At the r2SCAN level, a dilute Y impurity in orthorhombic intermetallic CoRu in #51 (remark: it replaces Ru) shows an enthalpy of solution at saturation of 1.68 eV and a solute misfit volume of 10.7 Å³ per solute atom.

At the r2SCAN+rVV10 level, a dilute Ru impurity in cubic HgTe (mercury telluride) in #216 (remark: it replaces Hg) shows an enthalpy of solution at saturation of 2.40 eV and a solute misfit volume of -18.1 Å³ per solute atom.